Computed values

Formula & Space group & System & Functional & Remark & Result \\
\hline
gaseous NbBr⁺ & - & quartet, cation of: niobium monobromide & ωB97X-D3(BJ) & - & zero-point energy 0.021 eV; harmonic wavenumber 342 cm-1 \\
gas-phase dissociative ionization e⁻ + SnMeI3 → SnMeI2⁺ + I + 2 e⁻ & - & - & B2GP-PLYP-D3(BJ)//ωB97X-D3(BJ) & not checked against measurements & thermochemical threshold energy at 0 K 9.79 eV \\
gas-phase reaction Co(acac)2 → Co(CH3C(O)CHCO)(acac) + CH3 & - & acac: acetylacetonate & optB88-vdW//PBE0-D3(BJ) & not checked against measurements; a ground state's spin is unsure & reaction enthalpy at 298 K 268.8 kJ/mol \\
gaseous PtClF5 & - & - & r2SCAN-D4//ωB97X-D3(BJ) & the singlet is spin-contaminated, so the true gap may be twice this; strong spin-orbit coupling is left out & energy of the singlet relative to the triplet 12.8 kJ/mol \\
clean anatase TiO2(101) surface & - & ordered monolayer of the thiol C4H10S (R-SH → RS* + H*, R = butyl, H* on a surface anion), 3.45 molecules per nm², 2 per cell & rev-vdW-DF2 & not checked against measurements; protons moved, so the layer isn't quite the equation's product & reaction energy per molecule (from the uncoated surface and the gas, negative if favourable) -1.01 eV; reaction energy per area (from the uncoated surface and the gas, negative if favourable) -3.5 eV/nm² \\
indium nitride & - & indium-site zinc, charge -1, no free-carrier scattering, averaged over directions & HSE06 (partly with r2SCAN force constants) + T-matrix and Boltzmann transport & the same calculation in r2SCAN missed its lab check on dopants that give free carriers; the defect's scattering is probably a little low & threshold defect concentration (lowering the lattice thermal conductivity at 300 K by 10%) 2.7e+19 cm⁻³; threshold defect concentration (lowering the lattice thermal conductivity at 300 K by 50%) 4e+20 cm⁻³ \\
titanium disilicide & Fddd & interstitial nitrogen (N_{i}) diffusion, at the highest saddle for diffusion in three dimensions, N next to 2 Si and 2 Ti & r²SCAN & - & vibrational energy ħω of N in the fixed host (lower of two modes across the path) 36 meV; vibrational energy ħω of N in the fixed host (higher of two modes across the path) 106 meV \\
zirconium silicate & I41/amd & copper in an interstitial position, in the lowest form on its migration path & HSE06 & not checked against measurements & lowest principal value of the elastic dipole (positive if it expands the crystal) (charge +1, Fermi level at the valence band top) 6.4 eV; middle principal value of the elastic dipole (positive if it expands the crystal) (charge +1, Fermi level at the valence band top) 11.1 eV; highest principal value of the elastic dipole (positive if it expands the crystal) (charge +1, Fermi level at the valence band top) 13.0 eV \\
Al(C2H5)I2(ads) → AlI2(ads) + C2H5(ads) on Al3Ti(110) with Al termination & - & - & r2SCAN+rVV10//rev-vdW-DF2 & this method puts whole depositions too far uphill & reaction energy (each species adsorbed separately) 0.25 eV \\
hydroxylated α-Al2O3(0001) (15.3 bridging OH/nm²) & - & band of the bend of OH bonded to two Al and Hf (the 2nd highest in wavenumber of 3 such; one mode per cell) at the reacting site after the step O-H* + Hf(MeCp)2Me(OMe) → O-Hf(MeCp)2(OMe)* + CH4, 1.4 nm² cell & rev-vdW-DF2 & such values missed their lab check in r2SCAN+rVV10; the product may have lower forms & harmonic wavenumber 1070 cm-1 \\
aqueous species GaI(H2O)5²⁺ & - & octahedral, singlet & ωB97M-V/SMD//B3LYP-D4 with no outer waters & - & intrinsic atomic orbital charge on Ga 1.11 e; intrinsic atomic orbital charge on the I ligand -0.32 e; mean intrinsic atomic orbital charge per water ligand 0.24 e; intrinsic atomic orbital charge on the most positive H 0.454 e \\
amorphous Ga2O3 & - & Ga atom (bonded to 5 O; to 4 O without the defect; 3.85 Å from the defect) at interstitial H (charge -1; as a hydroxyl; nearest metals Ga at 2.2 Å, Ga at 2.7 Å, Ga at 3.0 Å, Ga at 3.2 Å and Ga at 3.3 Å) & HSE06 on r2SCAN geometries & such values missed their lab check; a learned potential made the glass; metals trap two of the electrons, and in HSE06 such forms are almost never as stable as charge +1; includes a lasting rearrangement of the glass & quadrupole coupling C_Q of ⁷¹Ga 27.1 MHz \\
AuAl2 & Fm-3m & Cl trapped at a vacancy of Al, Cl next to 4 Au and 6 Al & r²SCAN & - & Bader charge of Cl -0.55 e; Bader volume of Cl 20.9 Å³ \\
amorphous HfO2 with 6.7 F per nm² & - & reaction HfBr3* + F* + SiBr4(g) → HfBr4* + SiFBr3(g) at a top Hf atom (originally bonded to 5 F and 1 O), 1.19 nm² cell & ωB97M-V//r2SCAN+rVV10 & not checked against measurements; a state may be metastable; one patch of a glass that a learned potential made; the surface is metastable, as it has a lower form & reaction energy of the ligand's uptake -0.33 eV \\
H-adatom-decorated vanadium-on-W defect in unsupported monolayer WS2 (2H phase) & - & - & HSE06 & the same atoms are lower as another defect; such sites, shapes and spins missed their lab check & net spin moment (charge 0) 0.0 μB; distance from the V atom to its nearest neighbour, S (charge 0) 2.31 Å; Bader charge of the V atom (charge 0) 1.42 e; distance from the H atom to its nearest neighbour, S (charge 0) 1.35 Å; height of the H atom above the sheet's outer atomic plane (charge 0) 1.20 Å; Bader charge of the H atom (charge 0) 0.07 e \\
scandium trialuminide & Pm-3m & aluminum on a scandium site at an antiphase domain boundary lying on (111), with a shift of 1/2[1-10] & RPBE on rescaled r2SCAN geometries (VASP) & not checked against measurements; the reference site may not be converged & segregation energy (on the site nearest the fault plane, negative if bound) -0.650 eV \\